Compound, Case, Functional, Remark, Result
O interstitial near the amorphous HfO2/amorphous InGa3Zn2O8 interface, "d = 4.1 Å from interface 2 into a-HfO2, first shell: 2 Hf / 1 O (charge 0), 5 Hf (charge -2)", TASK, one site in one model; a metastable level in HSE06; its depth differs with its charge; the same calculation in HSE06 missed its lab check, thermodynamic charge-state transition energy (0/-1) measured from the valence band top of amorphous InGa3Zn2O8 1.18 eV
V_O + S near the interface of a-Al2O3 on a-InGa3Zn2O8, "0.3 Å deep in a-InGa3Zn2O8, measured from interface 1", HISS, one site in one model; a metastable level in HSE06; the glass itself may hold the carrier; the passivant doesn't stay bonded at the defect; includes a wider rearrangement of the stack; an unsure charge correction; its depth differs with its charge; the same calculation in HSE06 missed its lab check, thermodynamic charge-state transition energy (+6/+5) measured from the valence band top of amorphous InGa3Zn2O8 3.68 eV